| Compound | Space group | System | Theory | Mean surface energy [J/m²] | Mean tensile surface stress averaged over directions [N/m] |
|---|---|---|---|---|---|
| MgAu2Ga | P63/mmc | (10-10) surface, ending in MgAu2 over MgAu2 and, on the other side, ending in 2 Ga over MgAu2 | DFT-r2SCAN | 1.04 | 0.8 |